HSE06 at r2SCAN's lattice run on c-silicon, nearest-neighbor Sb_Si–Nᵢ pair, charge 0, Cs symmetry, local vibrational mode: the 2nd highest of 3 finished: harmonic wavenumber for a supercell of 64 lattice sites with single-k-point sampling = 687 1/cm
HSE06 at r2SCAN's lattice run on monoclinic zirconia (space group P2₁/c), point defect Cᵢ, charge +4, C1 symmetry, local vibrational mode: the 2nd highest of 4 (remark: its lab check passed, but had no case like this; the structure may be metastable in r2SCAN) finished: harmonic vibrational frequency = 1476 1/cm
rev-vdW-DF2 run on hydroxylated α-Al₂O₃(0001) slab bearing 15.3 bridging OH per square nanometer of surface, band of the bend of CH bonded to two C and Hf (mixed with the bend of OH bonded to two Al; the 6th highest in wavenumber of 8 such; one mode per cell) at the reacting site after the step O-H* + Hf(MeCp)2Me(OMe) → O-Hf(MeCp)2(OMe)* + CH4, 1.4 nm² cell (remark: such values missed their lab check in r2SCAN+rVV10; the product may have lower forms) finished: harmonic frequency = 872 1/cm
rev-vdW-DF2 run on amorphous SiO2 with 4.1 OH per nm², band of the antisymmetric Mo-Cl stretch of Cl bonded to Mo (mixed with the skeletal bend at Mo bonded to four Cl and two O; skeletal bend at Si bonded to four O; 2 modes per cell) at the reacting site before the step O-H* + O-MoCl4* → (O)2MoCl3* + HCl (earlier: MoCl5 binds at O-H and loses Cl as HCl), 1.5 nm² cell (remark: such values missed their lab check in r2SCAN+rVV10; one small patch, and a learned potential made the glass; less sure, as it couples to atoms that were held) finished: intensity-weighted mean harmonic frequency = 328 1/cm
RPBE at r2SCAN's lattice run on monoclinic HfO2 (space group P21/c), interstitial F next to interstitial H, charge +1, C1 symmetry, local vibrational mode: the highest of 3, mainly a stretch of O-H finished: harmonic vibrational frequency = 3488 1/cm
r2SCAN+rVV10 run on β-Si₃N₄(0001) (NH₂: 6.0 nm⁻², NH: 6.0 nm⁻²), band of the wag of NH2 bonded to Hf and Si (the higher in wavenumber of 2 such; one mode per cell) at the reacting site after the step N-H* + Hf(OMe)4 → N-Hf(OMe)3* + MeOH, 1.5 nm² cell (remark: such values missed their lab check in r2SCAN+rVV10; the product may have lower forms) finished: harmonic frequency = 893 1/cm, harmonic frequency of the deuterated isotopologue (D replacing H) = 701 1/cm
PBEsol at r2SCAN's lattice run on monoclinic HZO (HfZrO₄) (space group Pc), nearest-neighbor Hᵢ–Oᵢ pair, polar orthorhombic phase, Hf and Zr in alternate (001) planes, charge -1, at a 3-fold site of O, C1 symmetry, local vibrational mode: the 3rd highest of 3 found about its light atoms, a bend or wag of H across its bond to O (remark: further local modes may be missing) finished: harmonic vibrational frequency = 926 1/cm
r2SCAN run on wurtzite zinc oxide, nearest-neighbor Vac_O–Hᵢ pair, charge +1, C3v symmetry, local vibrational mode: the 2nd highest of 2 (remark: the H fills the vacancy) finished: harmonic vibrational frequency = 707 1/cm, harmonic wavenumber for a supercell of 72 lattice sites with single-k-point sampling = 712 1/cm